PET-OMat-S (machine-learned potential) predicts that TiTaRuCu in P4mm has an elastic stiffness c44 of 77.73 GPa, a ν (Hill average) of 0.334, a longitudinal acoustic velocity (polycrystalline average) of 5.101 km/s, an aggregate shear-wave velocity V$_S$ of 2.548 km/s and a Debye temperature Θ$_D$ from the average sound velocity of 344.9 K.
SevenNet-0+D3(BJ) (machine-learned potential) predicts that ordered Sn$_{0.5}$Ge$_{0.5}$O$_2$ in Pmn2$_1$, orthorhombic (under biaxial strain of -3% in the (010) plane) has an E(ε) − E(0) of 16.51 meV per atom and a direction-averaged in-plane stress σ$_{ip}$ (positive for tension) of -8.060 GPa.